Q: What does harmonic transition-state theory on optB88-vdW//rev-vdW-DF2 give for NH3* dissociating into NH2* and H* on Mo (110) precovered with 1.1 methylbenzene per square nanometre (1.75 nm² cell) (remark: the same calculation in rev-vdW-DF2 missed its lab check on clean surfaces' barriers; any barrier to entering the layer is left out)?
A: The decadic logarithm of the reactive sticking coefficient at 300 °C in the absence of blocking by the layer is -0.5.